First-principles data

- Ta3Ge (tantalum germanide) in I-4, interstitial He (He_i): r2SCAN Δμ_tot of the cell upon incorporation of a single He atom 0.00 Bohr magnetons
- Y2AlN (yttrium aluminum nitride) in Cmcm, interstitial He (He_i): r2SCAN Δμ_tot of the cell upon incorporation of a single He atom -1.21 Bohr magnetons
- AgAlO2 in Pna21, interstitial He: r2SCAN Δμ_tot of the cell upon incorporation of a single He atom 0.00 Bohr magnetons
- MgSnN2 in P41212, interstitial He: r2SCAN Δμ_tot of the cell upon incorporation of a single He atom 0.00 Bohr magnetons
- CaPd3O4 in Pm-3n, interstitial He: r2SCAN Δμ_tot of the cell upon incorporation of a single He atom 0.00 Bohr magnetons
- YNi5Si2 (yttrium nickel silicide) in Immm, interstitial He (He_i): r2SCAN Δμ_tot of the cell upon incorporation of a single He atom 0.00 Bohr magnetons
- KLaNaO5Ta in P4/nmm, interstitial He (He_i): r2SCAN Δμ_tot of the cell upon incorporation of a single He atom 0.00 Bohr magnetons
- Y-Pt-Cu compound Y6Pt7Cu in R-3, interstitial He (He_i): r2SCAN Δμ_tot of the cell upon incorporation of a single He atom 0.00 Bohr magnetons
- HfV2O7 (hafnium vanadium oxide) in C2/c, interstitial He (He_i): r2SCAN Δμ_tot of the cell upon incorporation of a single He atom 0.00 Bohr magnetons
- HfZr4C4 (hafnium zirconium carbide) in I4/m, interstitial He (He_i): r2SCAN Δμ_tot of the cell upon incorporation of a single He atom 0.94 Bohr magnetons
- NaLaZr7O16 (sodium lanthanum zirconium oxide) in R3, interstitial He (He_i): r2SCAN Δμ_tot of the cell upon incorporation of a single He atom 0.00 Bohr magnetons
- Mg4Rh7As6 (magnesium rhodium arsenide) in Im-3m, interstitial He (He_i): revTPSS Δμ_tot of the cell upon incorporation of a single He atom 0.00 Bohr magnetons
- Y-Pt compound Y3Pt4 in R-3, interstitial He (He_i): MS2 Δμ_tot of the cell upon incorporation of a single He atom 0.00 Bohr magnetons
- Na3TaO4 (sodium tantalum oxide) in Pmn2_1, interstitial He (He_i): r2SCAN Δμ_tot of the cell upon incorporation of a single He atom 0.00 Bohr magnetons
- Th-Cu-Au compound ThCu4Au in F-43m, interstitial He (He_i): r2SCAN Δμ_tot of the cell upon incorporation of a single He atom 0.00 Bohr magnetons
- half-Heusler PtSnZr, interstitial He (He_i): r2SCAN Δμ_tot of the cell upon incorporation of a single He atom 0.00 Bohr magnetons
- LuNb3O6 in P63/mcm, interstitial He: r2SCAN Δμ_tot of the cell upon incorporation of a single He atom 0.00 Bohr magnetons
- Sr2Zr7O16 (strontium zirconium oxide) in R-3, interstitial He (He_i): r2SCAN Δμ_tot of the cell upon incorporation of a single He atom 0.00 Bohr magnetons
- AsCuSiZr in P4/nmm, interstitial He (He_i): r2SCAN Δμ_tot of the cell upon incorporation of a single He atom 0.00 Bohr magnetons
- CSiTh3 in Cmcm, interstitial He (He_i): r2SCAN Δμ_tot of the cell upon incorporation of a single He atom 0.00 Bohr magnetons
- Y3Pa3Hf2O16 (yttrium protactinium hafnium oxide) in C222, interstitial He (He_i): r2SCAN Δμ_tot of the cell upon incorporation of a single He atom 0.00 Bohr magnetons
- Sc2Hf5N8 (scandium hafnium nitride) in I4/mmm, interstitial He (He_i): r2SCAN Δμ_tot of the cell upon incorporation of a single He atom 0.00 Bohr magnetons
- Na3MnO4 (sodium manganese oxide) in Pmn2_1, interstitial He (He_i): r2SCAN Δμ_tot of the cell upon incorporation of a single He atom 0.00 Bohr magnetons
- Sc6Hf3C8 (scandium hafnium carbide) in P-31m, interstitial He (He_i): r2SCAN Δμ_tot of the cell upon incorporation of a single He atom 0.00 Bohr magnetons